Calculated properties

1. gas-phase ion-pair formation e⁻ + GeCl3(NHMe) → GeCl3⁻ + NHMe⁺ (rearranged) + e⁻: r2SCAN-D4//ωB97X-D3(BJ) (remark: not checked against measurements) thermochemical threshold at 0 K 5.49 eV
2. amorphous SiO2 surface bearing 4.1 OH groups per nm², MoO2Cl2 adsorbed on a full inhibitor layer of 1,3-dimethylimidazol-2-ylidene (bound by IMe + H* → C5H9N2*; 0.7 per nm²), surface cell area 1.45 nm²: optB88-vdW//r2SCAN+rVV10 (remark: not checked against measurements; includes a rearrangement of the surface; one patch of a glass that a learned potential made; the slab has a lower form) molecular ΔE_ads (negative for binding) -1.42 eV
3. Ru(0001), with a quarter layer of O in hcp hollows (2×2), surface Ru atom (bonded to O and 9 Ru, and to 2 C of the adsorbate; 1.0 Å below the adsorbate-free surface's top heavy atom) beside intact adsorbed 3-hexyne, coverage 0.99 per nm²: PBEsol ΔSCF on r2SCAN+rVV10 geometries (remark: its lab check passed, but had no case like this) Ru 3d5/2 core-level binding energy (CLBE, Fermi-level reference, aligned to one measured peak) 280.25 eV, ΔBE(Ru 3d5/2) vs. the substrate peak 0.25 eV
4. clean (110) surface of tungsten, Si atom (in H7NSi3; bonded to 2 H and N, and to 2 W of the surface; Si-N 1.82 Å, Si-surface W 2.53 to 2.65 Å) of reacted trisilylamine (split into H8NSi3 (on W) and H (on W)), adsorption density 0.88 nm⁻²: r2SCAN ΔSCF on r2SCAN+rVV10 geometries (remark: its lab check passed, but had no case like this; other products may be lower) Si 2p3/2 core-level binding energy (CLBE, Fermi-level reference, aligned to one measured peak) 100.59 eV
5. wurtzite BeO in P63mc, #186, nitrogen-on-oxygen substitution, chemical potentials referenced to the elemental phases: r2SCAN with HSE06 band edges (remark: not checked against measurements) midgap formation energy 4.41 eV, most stable charge state with the Fermi level at midgap -1 e
6. bimolecular gas-phase abstraction step O + SiH(CH3)3 → Si(CH3)3 + OH: transition-state theory with Eckart tunneling on r2SCAN-D4//ωB97X-D3(BJ) (remark: a lower saddle may exist) base-10 logarithm of the limiting high-pressure rate constant k_∞ in cm³ molecule⁻¹ s⁻¹ at 100 °C -9.2, base-10 logarithm of the limiting high-pressure rate constant k_∞ in cm³ molecule⁻¹ s⁻¹ at 200 °C -9.2, base-10 logarithm of the limiting high-pressure rate constant k_∞ in cm³ molecule⁻¹ s⁻¹ at 300 °C -9.2, base-10 logarithm of the limiting high-pressure rate constant k_∞ in cm³ molecule⁻¹ s⁻¹ at 400 °C -9.2
7. β-Si3N4(0001) with NH2 and NH coverages of 6.0 and 6.0 nm⁻², gain peak (mostly the bend of NH bonded to two Si) in the infrared difference spectrum (after less before, reacting groups only, field normal to the surface, 20 cm-1 line width) of the step N-H* + Hf(NMe2)4 → N-Hf(NMe2)3* + HNMe2, 1.5 nm² surface cell: r2SCAN+rVV10 (remark: not checked against measurements; the product may have lower forms) IR intensity increase ΔI per cell, as one line of the same peak height 32 km/mol
8. Σ5 (670)/(9-20)[001] asymmetric tilt grain boundary in fcc Cu: LAK + Landauer transport (remark: the same calculation in r2SCAN missed its lab check) ASR (area-specific resistance) 0.201 fΩ m², mean electron reflection probability for incidence from the (670) grain 20.1 %, mean electron reflection probability for incidence from the (9-20) grain 17.4 %, Landauer conductance per unit cross-sectional area 0.9338 ×10¹⁵ S/m²
9. CH3Cl* → CH3* + Cl* on Al/Rh-terminated RhAl(110): optB88-vdW//rev-vdW-DF2 (remark: not checked against measurements) Δ_rE for separately adsorbed species -1.05 eV
10. Si2ON2 in Cmc21, interstitial B: r2SCAN with HSE06 band edges (remark: a lower state may be missing; a charge may not be stable; an unsure finite-size correction; the carriers may be the host's own; the host's gap may be too narrow) transition level ε(2-/3-) measured from the VBM 6.36 eV, transition level ε(2-/3-) measured down from the CBM 0.25 eV
11. SiCH3* on Si-terminated NbSi2(10-12): r2SCAN+rVV10//rev-vdW-DF2 (remark: the same calculation in rev-vdW-DF2 missed its lab check) formation energy relative to CH4(g), SiH4(g) and H2(g) -0.62 eV
12. gas-phase ligand exchange Ru(CH3)Cp(CO)2 + BH3 → RuHCp(CO)2 + BH2CH3: transition-state theory with Eckart tunneling on ωB97M-V//ωB97X-D3(BJ) (remark: not checked against measurements) log10(k_∞/k_coll) at 100 °C -15.4, log10(k_∞/k_coll) at 200 °C -13.1, log10(k_∞/k_coll) at 300 °C -11.6, log10(k_∞/k_coll) at 400 °C -10.5